Calculated properties

Task: estimate the DFT (r2SCAN) result for intermetallic NpNi2 (Fd-3m, cubic).
Answer: formation energy per atom -0.3 eV per atom

Q: What does r²SCAN+rVV10 give for intermetallic LiEr3In4 (Im-3m, cubic)?
A: The cell volume per atom is 24 Å³ per atom.

Task: estimate the DFT (r2SCAN) result for the erbium nickel phosphide ErNiP (P63/mmc, hexagonal).
Answer: formation energy per atom -1.3 eV per atom

Task: estimate the DFT (r2SCAN) result for the magnesium zinc oxide Mg2ZnO3 (P-3m1, trigonal).
Answer: electron density-of-states effective mass 0.34 m_e, hole density-of-states effective mass 4.42 m_e, minimum interband spacing to the next-higher band over near-edge electron states 3.26 eV, electron effective mass in the lightest direction 0.35 m_e, electron effective mass in the heaviest direction 0.35 m_e and energy separation between the CBM and the opposite-spin conduction band edge 0.00 eV